DFT results

formula, space group, case, theory, calculated Eg^dir [eV], experiment
ordered K0.5Rb0.5CaAs0.5Sb0.5, #99, -, HISS+SOC, 2.108, -
Li7O2Cl3, #139, lattice fixed to that of Li7O2Br3, DFT-LDA, 4.655, -
zinc telluride, -, -, mBJ, 2.460, band gap = 2.3 eV (bulk)
beta-gallium oxide, #12, (001) plane strained biaxially by -3%, r2SCAN meta-GGA, 3.276, "unstrained Ga2O3 (β, C2/m): smallest direct gap = 4.9 eV (ARPES)"
NaSrAs, #216, lattice fixed to that of NaSrP, DFT-LDA, 1.717, -
BAl3P3As, Pm, -, GW (G0W0@HSE06), 1.736, -
Cd3Hg3Se2S4, #8, -, HSE06 hybrid DFT, 1.013, -
KMg4PAs2, P4/mmm, -, HSE06 hybrid DFT, 2.013, -